CH2 adsorbed on Ir(111) precovered with 3.1 acac per nm², 1.61 nm² cell, acac: acetylacetonate by rev-vdW-DF2 (remark: the layer rearranges into a lower form than its reference; the layer has a lower arrangement that the search missed; the search may have missed a lower arrangement of the layer) -> q_ads (Bader) -0.28 e, adsorption-induced work function change -0.07 eV, upper end of the adsorbate's harmonic vibrational spectrum 2997 cm⁻¹
SiMe3(NHSiMe3) adsorbed on hydroxylated monoclinic HfO2(-111), with 2.3 terminal OH, 2.3 bridging OH and 2.3 H2O per nm², undissociated, 0.76 molecules/nm² by r²SCAN+rVV10 -> adsorbate net charge from Bader analysis 0.04 e, vacuum level shift ΔE_vac due to adsorption -0.31 eV
atomic N adsorbate on Si-terminated NbSi₂(101̄2) with a preadsorbed Si density of 15.6 per nm², 1.53 nm² surface supercell by rev-vdW-DF2 (remark: the surface itself rearranges; the layer rearranges into a lower form than its reference; the layer has a lower arrangement that the search missed; the layer is metastable) -> q_ads (Bader) -2.24 e, adsorption-induced work function change -0.06 eV, upper end of the adsorbate's harmonic vibrational spectrum 714 cm⁻¹
trisilylamine adsorbed on fluorinated anatase TiO2(101), with 5.2 terminal F and 5.2 bridging F per nm², undissociated, 0.86 molecules/nm² by r²SCAN+rVV10 (remark: the gap nearly closes, so it's sensitive to the cell and method; at best metastable, as a reacted form is lower in r2SCAN+rVV10) -> adsorbate net charge from Bader analysis 0.06 e, vacuum level shift ΔE_vac due to adsorption -0.06 eV
CF₂C(O)O(ads) on Rh(100) by rev-vdW-DF2 -> q_ads (Bader) -0.84 e, change in work function due to adsorption of one adsorbate per 1.16 nm² 0.29 eV, upper end of the adsorbate's harmonic vibrational spectrum 1381 cm⁻¹
atomic F adsorbed on Al/Ir-terminated IrAl(110) precovered with 15.6 Al per nm², 1.02 nm² cell by rev-vdW-DF2 (remark: the surface itself rearranges) -> q_ads (Bader) -0.89 e, adsorption-induced work function change 0.60 eV, upper end of the adsorbate's harmonic vibrational spectrum 584 cm⁻¹
SiI₂ adsorbed on Ni-terminated δ-Ni₂Si(100) (axes b < a < c) precovered with 13.4 Si per nm², 1.05 nm² surface supercell by rev-vdW-DF2 (remark: the surface itself rearranges) -> q_ads (Bader) -0.19 e, adsorption-induced work function change 0.06 eV, upper end of the adsorbate's harmonic vibrational spectrum 333 cm⁻¹
COOH adsorbed on Ru(0001) with a precoverage of 5.9 CH₃ nm⁻², 1.02 nm² surface supercell by rev-vdW-DF2 -> q_ads (Bader) -0.47 e, adsorption-induced work function change 0.57 eV, upper end of the adsorbate's harmonic vibrational spectrum 3540 cm⁻¹
Al(CH3)2 adsorbed on Al-terminated θ-CuAl2(001) precovered with 2.2 Me-amd per nm², 1.83 nm² cell, Me-amd: N,N'-dimethylacetamidinate by rev-vdW-DF2 (remark: the layer has a lower arrangement that the search missed) -> q_ads (Bader) 0.26 e, adsorption-induced work function change 0.28 eV, upper end of the adsorbate's harmonic vibrational spectrum 2978 cm⁻¹
CH₃CHCH₃ on the Al-terminated (100) surface of NiAl by rev-vdW-DF2 -> q_ads (Bader) -0.76 e, change in work function due to adsorption of one adsorbate per 1.0 nm² -0.12 eV, upper end of the adsorbate's harmonic vibrational spectrum 2948 cm⁻¹
CO on fluorinated bixbyite Y₂O₃(111) (9.3 F/nm²), undissociated, 0.52 molecules/nm² by r²SCAN+rVV10 (remark: one of several forms of this termination) -> adsorbate net charge from Bader analysis 0.02 e, vacuum level shift ΔE_vac due to adsorption -0.13 eV
CHF₃ on F-functionalized α-cristobalite SiO₂(101) (4.9 F per nm²), undissociated, 0.61 molecules/nm² by r²SCAN+rVV10 -> adsorbate net charge from Bader analysis -0.01 e, vacuum level shift ΔE_vac due to adsorption -0.07 eV
CO adsorbed on Si-terminated Mo₃Si(110) precovered with 17.0 O per nm², 1.35 nm² surface supercell by rev-vdW-DF2 (remark: the surface itself rearranges; the layer rearranges into a lower form than its reference; the search may have missed a lower arrangement of the layer; may include a further rebuilding of the surface) -> q_ads (Bader) -0.02 e, adsorption-induced work function change -0.47 eV, upper end of the adsorbate's harmonic vibrational spectrum 2165 cm⁻¹
SiH3N(CH3)2 adsorbed on Si-terminated NiSi2(111) precovered with 3.5 N(CH3)2 per nm², 1.15 nm² cell by rev-vdW-DF2 -> q_ads (Bader) -0.02 e, adsorption-induced work function change 0.18 eV, upper end of the adsorbate's harmonic vibrational spectrum 2987 cm⁻¹
adsorbed SiHI₂ on CoSi(100) (mixed Co/Si termination, I precoverage 5.1 nm⁻²), 1.17 nm² surface supercell by rev-vdW-DF2 (remark: the layer rearranges into a higher form than its reference, and a lower one may exist; the search may have missed a lower arrangement of the layer) -> q_ads (Bader) -0.06 e, adsorption-induced work function change 0.07 eV, upper end of the adsorbate's harmonic vibrational spectrum 2045 cm⁻¹
adsorbed (CH3)3In on a bare TiC(100) surface, undissociated, 0.82 molecules/nm² by r²SCAN+rVV10 (remark: at best metastable, as a reacted form is lower in r2SCAN+rVV10) -> adsorbate net charge from Bader analysis -0.16 e, work function change upon adsorption 0.09 eV